Ca₅Zn₂Sn (I4/mcm) by DFT (r2SCAN) -> net spin moment with SOC 0.43 μB per formula unit
Pb₃IrO₇ (Cmcm) by hybrid DFT (HSE06) -> theoretical E_g^dir 0.72 eV
Hf₃CN₂ (Immm) by hybrid DFT (HSE06) -> theoretical electronic band gap 0.0 eV
Ba5(PO4)3Cl (P63/m) by DFT (r2SCAN) -> Ba 5p PDOS per atom integrated over occupied states 5.9, VBM-referenced center of mass of the occupied Ba 5p partial DOS -10.21 eV, P 3p PDOS per atom integrated over occupied states 1.1, VBM-referenced center of mass of the occupied P 3p partial DOS -4.37 eV, O 2p PDOS per atom integrated over occupied states 5.2, VBM-referenced center of mass of the occupied O 2p partial DOS -2.11 eV
La₂MgRh₄Si₃ (P4̄m2) by DFT (r2SCAN) -> plasma frequency ω_p 3.58 eV, √⟨v_F²⟩ 3.40 ×10⁵ m/s, ρλ 15.0 ×10⁻¹⁶ Ω m², smallest intraband plasma frequency 2.76 eV, maximum Drude plasma frequency 3.92 eV, resistivity × MFP along the best axis 12.6 ×10⁻¹⁶ Ω m²
Ta5Ge3 (I4/mcm) by DFT (r2SCAN) -> bulk modulus 215 GPa
La₆Zn₂In (Immm) by DFT (r2SCAN) -> La 5d PDOS per atom integrated over occupied states 2.3, normalized first moment of the occupied La 5d projected density of states about E_F -1.10 eV, La 4f PDOS per atom integrated over occupied states 0.1, normalized first moment of the occupied La 4f projected density of states about E_F -0.72 eV, Zn 3d PDOS per atom integrated over occupied states 9.9, normalized first moment of the occupied Zn 3d projected density of states about E_F -7.16 eV
Li₂CoRh₂O₆ (C2/m) by r2SCAN+U shifted to the HSE06 gap -> refractive index at 589 nm normal to the ab plane 2.18, refractive index at 589 nm for light polarized along a 2.65, RI at 589 nm (along b) 3.38
La₄AuBr₅ (C2/m) by r2SCAN+rVV10 -> La 5d PDOS per atom integrated over occupied states 2.0, normalized first moment of the occupied La 5d projected density of states about E_F -2.62 eV, La 4f PDOS per atom integrated over occupied states 0.2, normalized first moment of the occupied La 4f projected density of states about E_F -2.96 eV, Au 5d PDOS per atom integrated over occupied states 9.3, normalized first moment of the occupied Au 5d projected density of states about E_F -5.36 eV
Ca₄Ni₄Ga (C2/m) by DFT (r2SCAN) -> average volume per atom 20 Å^3/atom
Hf₄Rh₅In (P4/mmm) by DFT (r2SCAN) -> principal EFG component V_zz at the In site -4.55 ×10²¹ V/m², EFG asymmetry parameter η at the In site 0.00, absolute value of eQV_zz/h at the indium nucleus 85.0 MHz, highest NQR transition frequency for In 14.2 MHz
LiInSnCl6 (P-31c) by r2SCAN+rVV10 -> ΔH_f -1.5 eV per atom
BaSrAg₂Se₂F₂ (P4mm) by r2SCAN shifted to the HSE06 gap -> theoretical absorption onset relative to the band gap 0.03 eV, direct absorption edge (α = 10 μm⁻¹) 3.61 eV, optical absorption coefficient for vertical transitions at a wavelength of 589 nm 0.00 per μm, ideal PCE at 0.5 μm absorber thickness (direct transitions only) 18.5 %
Ag2PtF6 (P42/mnm) by DFT (r2SCAN) -> ΔH_f -1.5 eV per atom
Sr3Au3Sn2 (Cmcm) by DFT (r2SCAN) -> average volume per atom 28 Å^3/atom
ThAuSi (P6̄m2) by DFT (r2SCAN) -> wavelength of the dip in reflectivity 670 nm, dip reflectivity R_dip 42 %
CaPd₂Al (P6₃/mmc) by DFT (r2SCAN) -> CIELAB lightness 79, a* (CIELAB colour) 9, CIE b* 12, CIELAB chroma C* 15
Co2PdTe6 (P-31m) by r2SCAN+rVV10 -> absolute value of eQV_zz/h at the palladium nucleus 19.5 MHz, highest NQR transition frequency for Pd 5.86 MHz, principal EFG component V_zz at the Te site 15.9 ×10²¹ V/m², EFG asymmetry parameter η at the Te site 0.44
GaIrCl₆ (C2) by r2SCAN+rVV10 -> electron effective mass m* 3.40 m0
Rb₄ZnH₆ (Cm) by DFT (r2SCAN) -> electron effective mass along the b axis 1.1 m0, effective mass of electrons at an angle of 11° to the normal of the (100) plane 1.3 m0, effective electron mass at 11° to the c direction 2.2 m0
PbSe₆Br₂ (C2/m) by r2SCAN+rVV10 -> nearest-neighbour Se–Se distance 2.37 Å, d_NN(Pb–Br) 3.00 Å
Zn₂PtO₄ (P4₃22) by DFT (r2SCAN) -> average volume per atom 11 Å^3/atom
C₂₁H₂₁ClO₃Sn (R3) by r2SCAN+rVV10 -> ΔH_f -0.1 eV per atom
alpha-Sr₂P₂O₇ by DFT (r2SCAN) -> P 3p PDOS per atom integrated over occupied states 1.1, VBM-referenced center of mass of the occupied P 3p partial DOS -4.99 eV, O 2p PDOS per atom integrated over occupied states 5.1, VBM-referenced center of mass of the occupied O 2p partial DOS -2.58 eV
AgZn₃Ga (Cmcm) by DFT (r2SCAN) -> electronic density of states at the Fermi level N(E_F) 0.20 per eV per atom
LaAlIrO₆ (P3̄1c) by DFT (r2SCAN) -> electron effective mass m* 3.40 m0
Ag₁₅P₄S₁₆Cl₃ (I4̄3d) by DFT (r2SCAN) -> ρ_calc 4.73 g cm⁻³
Ca₄Ag₃Zn (Pmm2) by DFT (r2SCAN) -> Ag 4d PDOS per atom integrated over occupied states 9.9, normalized first moment of the occupied Ag 4d projected density of states about E_F -5.15 eV, Zn 3d PDOS per atom integrated over occupied states 10, normalized first moment of the occupied Zn 3d projected density of states about E_F -7.41 eV
CrO(AsO₄) (P2₁/c) by r2SCAN+U+rVV10 -> average volume per atom 11 Å^3/atom
Co₅ZnAl₂B₂ (P4/mbm) by DFT (r2SCAN) -> Co 3d PDOS per atom integrated over occupied states 8.0, normalized first moment of the occupied Co 3d projected density of states about E_F -1.99 eV, Zn 3d PDOS per atom integrated over occupied states 9.9, normalized first moment of the occupied Zn 3d projected density of states about E_F -7.41 eV, Al 3p PDOS per atom integrated over occupied states 2.3, normalized first moment of the occupied Al 3p projected density of states about E_F -4.69 eV
Y₂Pt₃Sn₅ (Ibam) by DFT (r2SCAN) -> plasma frequency ω_p 2.87 eV, √⟨v_F²⟩ 4.72 ×10⁵ m/s, ρλ 30.1 ×10⁻¹⁶ Ω m², smallest intraband plasma frequency 2.38 eV, maximum Drude plasma frequency 3.33 eV, resistivity × MFP along the best axis 23.4 ×10⁻¹⁶ Ω m²
Li₄HfVO₆ (C2) by r2SCAN+U -> magnitude of the spin contribution to the vanadium magnetic moment in the presence of SOC 0.78 Bohr magnetons